We ran DFT-PBEsol on BeCdZnTe₃ [No. 156] and found that its compression modulus is 49 GPa.
We ran DFT-PBEsol on Pb2SnS3 [I4/mmm] and found that its compression modulus is 60 GPa.
When Tl [P63/mmc] is calculated with DFT-PBEsol, the compression modulus is 36 GPa. Experimentally, Tl (P63/mmc) has a bulk modulus of 37.53 GPa (isothermal).
When HfTa₂C₃ [No. 139] is calculated with SevenNet-l3i5 (machine-learned potential), the compression modulus is 286 GPa.
We ran DFT-PBEsol on ordered Sc₀.₅Al₀.₅N [No. 160] (uniaxial strain ∥ [11̄00]: +0.5%) and found that its compression modulus is 165 GPa.
We ran DFT-PBEsol on CsCl-type PdCa and found that its compression modulus is 63 GPa.
We ran DFT-PBEsol on SnPbTe₂ [No. 123] and found that its compression modulus is 47 GPa.
We ran PW91 on AlB₂As₃ [No. 119] and found that its compression modulus is 101 GPa.
We ran PET-OMAD-S (machine-learned potential) on LiCu₂Zn [No. 225] and found that its compression modulus is 92 GPa.
When ordered Ta₀.₅Nb₀.₅Al₃ [No. 65] is calculated with DFT-PBE, the compression modulus is 130 GPa.
When cubic perovskite KTaO₃ is calculated with LAK, the compression modulus is 207 GPa. As measured, KTaO3 (Pm-3m) has a bulk modulus of 230 GPa.
When PtCu3 [Pm-3m] is calculated with PET-OMAD-S (machine-learned potential), the compression modulus is 185 GPa.
When Ta₂Re₃ [No. 166] is calculated with DFT-PBEsol, the compression modulus is 315 GPa.
We ran PET-OMAD-S (machine-learned potential) on ordered In₀.₂₅Al₀.₇₅As [No. 215] and found that its compression modulus is 63 GPa.
We ran DFT-PBEsol on ordered In₀.₅Ga₀.₅N [No. 115] ((110) in-plane biaxial strain of -1%) and found that its compression modulus is 164 GPa.
When GaP is calculated with DFT-PBEsol, the compression modulus is 85 GPa. In experiments on it, the bulk modulus is 89 GPa (cubic).
When A15 V₃Sn is calculated with DFT-PBEsol, the compression modulus is 179 GPa.
When LiZnP [F-43m] is calculated with PET-OMAD-S (machine-learned potential), the compression modulus is 68 GPa.
When NbTiMo₂ [No. 65] is calculated with PET-OMat-S (machine-learned potential), the compression modulus is 187 GPa.
When rock-salt PbSe [No. 225] is calculated with DFT (LDA), the compression modulus is 59 GPa. In the lab, it shows a bulk modulus of 50 GPa.
We ran PET-OMAD-S (machine-learned potential) on AlB2-type YB2 [P6/mmm] (at 8 GPa) and found that its compression modulus is 179 GPa.
When ferroelectric LiNbO₃ (at 8 GPa) is calculated with DFT-PBEsol, the compression modulus is 151 GPa. Measurements on LiNbO3 (trigonal, R3c) at ambient pressure find a bulk modulus of 117.38 GPa (single crystal, 298 K, Hill average of single-crystal constants, adiabatic, ultrasonic pulse).
When NbFeSb [No. 216] (at 12 GPa) is calculated with DFT-PBEsol, the compression modulus is 236 GPa.
When B2 AuLu [No. 221] is calculated with PET-OMAD-S (machine-learned potential), the compression modulus is 96 GPa.
When NaLi3S2 [Pn-3m] is calculated with PET-OMAD-S (machine-learned potential), the compression modulus is 36 GPa.
We ran DFT-PBEsol on beta-cristobalite-type GeO₂ [No. 122] and found that its compression modulus is 26 GPa. Measurements on GeO2 (rutile, P42/mnm) find a bulk modulus of 258 GPa (K' assumed 7).
When TaVMoP₃ [No. 174] is calculated with DFT-PBEsol, the compression modulus is 212 GPa.
We ran DFT-PBEsol on TiTaRhAl [No. 99] and found that its compression modulus is 169 GPa.
We ran DFT-PBEsol on AlAs (uniaxial strain ∥ [001]: +0.5%) and found that its compression modulus is 72 GPa. In experiments on unstrained AlAs (zincblende, F-43m), the bulk modulus is 77 GPa.
When ordered Sc₀.₅In₀.₅N [No. 123] (strained +1.8% in shear between [001] and [110]) is calculated with DFT-PBEsol, the compression modulus is 195 GPa.
When alpha′-Ag3In [Pm-3m] (at 7.5 GPa) is calculated with DFT-PBEsol, the compression modulus is 146 GPa.
When WVN₂ [No. 187] is calculated with DFT-r2SCAN, the compression modulus is 369 GPa.